Simulation summary

crystal & case & method & largest angle subtended at Nb by F and O [°] \\
\hline
gaseous NbF5(OMe2)⁻ & doublet, anion of: (dimethyl ether)pentafluoroniobium & ωB97X-D3(BJ) & 176 \\